Computed values

crystal	case	theory	remark	initial-state O 1s binding-energy shift (relative to its element's mean in the defect-free film) [eV]	initial-state O 1s binding-energy shift (relative to the same atom without the defect) [eV]
a-InGaZnO4	O atom (bonded to 1 In, 1 Ga and 2 Zn; 3.18 Å from the defect) at an O vacancy (charge 0; the missing O was bonded to 1 In and 2 Zn; nearest metals Zn at 1.9 Å, In at 1.9 Å, Zn at 2.3 Å, Ga at 2.8 Å and Ga at 3.0 Å)	DFT (r2SCAN)	not checked against measurements; a learned potential made the glass; with the core hole its sign may differ	0.71	0.17